Computed values

Q: What does r2SCAN+rVV10 give for an Al atom (bonded to 3 C, and to N of the surface) of intact adsorbed AlEt3 on bare GaN(10-10) (coverage 1.01 per nm²) (remark: at best metastable, as a reacted form is lower)?
A: The shortest bond length Al-C is 1.98 Å, the longest bond length Al-C is 2.23 Å, the bond length Al-N (to the surface) is 1.90 Å and the height above the adsorbate-free surface's top heavy atom is 1.8 Å.